DFT results

| crystal | space group | case | functional | remark | result |
|---|---|---|---|---|---|
| Ru3SiGe4 | P3m1 | -2.25% biaxial strain in the (0001) plane, other dimensions held | PET-OMat-S (machine-learned potential) | - | energy relative to the unstrained cell 13.80 meV/atom; mean in-plane stress, positive in tension -5.659 GPa |
| HfNbNO3 | P21 | -1.5% biaxial strain in the (001) plane, other dimensions held | PBEsol | - | energy relative to the unstrained cell 9.821 meV/atom; mean in-plane stress, positive in tension -9.402 GPa |
| tetragonal SRO | No. 140 | +1.6% biaxial strain in the (001) plane | MACE-MPA-0 (machine-learned potential) | - | energy relative to the unstrained cell 3.334 meV/atom; mean in-plane stress, positive in tension 2.634 GPa |
| TiNbSi4 | No. 22 | +1.5% uniaxial strain along [001], other dimensions held | SevenNet-l3i5 (machine-learned potential) | - | energy relative to the unstrained cell 3.729 meV/atom; uniaxial stress, positive in tension 5.372 GPa |
| Mn2AlSb | P21 | +1.6% biaxial strain in the (100) plane, other dimensions held | PET-OMat-S (machine-learned potential) | - | energy relative to the unstrained cell 6.458 meV/atom; mean in-plane stress, positive in tension 3.884 GPa |
| zinc-blende ZnS | F-43m | +1.5% shear strain between [001] and [110] | PBEsol | - | energy relative to the unstrained cell 0.663 meV/atom; shear stress 0.734 GPa |
| cubic barium titanate | No. 221 | +2% biaxial strain in the (111) plane | MACE-MPA-0+D3(BJ) (machine-learned potential) | - | energy relative to the unstrained cell 11.93 meV/atom; mean in-plane stress, positive in tension 7.157 GPa |
| GeSi2O6 | No. 21 | +3% uniaxial strain along [001], other dimensions held | rigid-ion Morse (force field) | - | energy relative to the unstrained cell 7.401 meV/atom; uniaxial stress, positive in tension 5.279 GPa |
| LiBi | No. 123 | +2.4% uniaxial strain along [100], other dimensions held | MACE-MPA-0 (machine-learned potential) | - | energy relative to the unstrained cell 3.518 meV/atom; uniaxial stress, positive in tension 1.905 GPa |
| ordered Sn0.5Si0.5O2 | No. 4 | +1% biaxial strain in the (010) plane, other dimensions held | rigid-ion Morse (force field) | doubtful: it relaxed to a cell whose proportions differ from the given one's by over 8% | energy relative to the unstrained cell 0.392 meV/atom; mean in-plane stress, positive in tension 0.398 GPa |
| InAlO3 | No. 161 | +0.75% biaxial strain in the (0001) plane | SevenNet-0 (machine-learned potential) | - | energy relative to the unstrained cell 1.455 meV/atom; mean in-plane stress, positive in tension 2.917 GPa |
| Mg2STe | P3m1 | -2% biaxial strain in the (11-20) plane | MACE-MPA-0+D3(BJ) (machine-learned potential) | - | energy relative to the unstrained cell 2.850 meV/atom; mean in-plane stress, positive in tension -0.783 GPa |
| Ti6BSi2 | P-62m | +3% shear strain between [1-100] and [0001] | AM05 | doubtful: it includes the strain energy of another functional's geometry | energy relative to the unstrained cell 4.793 meV/atom |
| YSc2GaN4 | No. 12 | -2.4% uniaxial strain along [001] | MACE-MPA-0 (machine-learned potential) | - | energy relative to the unstrained cell 6.261 meV/atom; uniaxial stress, positive in tension -7.119 GPa |
| low quartz (silica) | - | +1% biaxial strain in the (0001) plane | non-SCC DFTB (tight binding) | - | energy relative to the unstrained cell 0.567 meV/atom; mean in-plane stress, positive in tension 0.731 GPa |
| rock-salt germanium selenide | - | +1.5% biaxial strain in the (001) plane | revPBE | - | energy relative to the unstrained cell 4.146 meV/atom; mean in-plane stress, positive in tension 1.856 GPa |
| ordered NbW0.5Mo0.5S4 | No. 8 | -1.2% biaxial strain in the (100) plane | PBE+D3(BJ) | - | energy relative to the unstrained cell 4.607 meV/atom; mean in-plane stress, positive in tension -3.223 GPa |
| PtPdNi2Ge4 | Pm | +2% biaxial strain in the (001) plane, other dimensions held | PET-OMat-S (machine-learned potential) | - | energy relative to the unstrained cell 10.52 meV/atom; mean in-plane stress, positive in tension 5.228 GPa |
| TiMo3S4Se4 | No. 25 | +3% biaxial strain in the (010) plane, other dimensions held | r²SCAN+rVV10 | - | energy relative to the unstrained cell 23.91 meV/atom; mean in-plane stress, positive in tension 6.377 GPa |
| SnSi3Ge4 | P-43m | -0.75% biaxial strain in the (111) plane | GFN1-xTB (tight binding) | - | energy relative to the unstrained cell 1.165 meV/atom; mean in-plane stress, positive in tension -1.047 GPa |
| La2YAl3O9 | No. 65 | +2.4% biaxial strain in the (001) plane | SevenNet-0 (machine-learned potential) | - | energy relative to the unstrained cell 12.79 meV/atom; mean in-plane stress, positive in tension 7.630 GPa |
| Ta3WC4 | No. 12 | +3% biaxial strain in the (001) plane | PET-OMAD-S (machine-learned potential) | - | energy relative to the unstrained cell 31.19 meV/atom; mean in-plane stress, positive in tension 15.17 GPa |
| delafossite CuTaN2 | R-3m | -1.2% biaxial strain in the (0001) plane | PBEsol | - | energy relative to the unstrained cell 5.134 meV/atom; mean in-plane stress, positive in tension -5.011 GPa |
| Sn2GeSi | Pmm2 | -0.5% biaxial strain in the (001) plane | PET-OMat-S (machine-learned potential) | - | energy relative to the unstrained cell 0.358 meV/atom; mean in-plane stress, positive in tension -0.396 GPa |
| GaBN2 | No. 156 | +0.8% biaxial strain in the (0001) plane | r2SCAN | - | energy relative to the unstrained cell 1.635 meV/atom; mean in-plane stress, positive in tension 4.208 GPa |
| InBP2 | No. 115 | +3% biaxial strain in the (001) plane | PET-OMAD-S (machine-learned potential) | - | energy relative to the unstrained cell 13.94 meV/atom; mean in-plane stress, positive in tension 4.067 GPa |
| GeSi2N4 | No. 9 | -3% biaxial strain in the (001) plane | PBE | - | energy relative to the unstrained cell 30.43 meV/atom; mean in-plane stress, positive in tension -16.09 GPa |
| ordered Mg0.5Hg0.5Se | No. 156 | -0.75% uniaxial strain along [1-100] | SevenNet-l3i5 (machine-learned potential) | - | energy relative to the unstrained cell 0.204 meV/atom; uniaxial stress, positive in tension -0.299 GPa |
| Sn2SO | - | sheet, +1% biaxial strain in its plane | PBEsol | - | energy relative to the unstrained cell 0.758 meV/atom; mean in-plane stress, positive in tension 0.392 N/m |
| RhCuAl2 | No. 123 | -2% biaxial strain in the (001) plane | PET-OMAD-S (machine-learned potential) | - | energy relative to the unstrained cell 4.182 meV/atom; mean in-plane stress, positive in tension -2.624 GPa |
| Zr3Co8Al | R3m | -1.2% uniaxial strain along [0001] | EAM (force field) | - | energy relative to the unstrained cell 1.213 meV/atom; uniaxial stress, positive in tension -2.362 GPa |
| Fe3Co2Ni | P-3m1 | +2.25% biaxial strain in the (0001) plane, other dimensions held | PET-OMat-S (machine-learned potential) | - | energy relative to the unstrained cell 14.77 meV/atom; mean in-plane stress, positive in tension 8.780 GPa |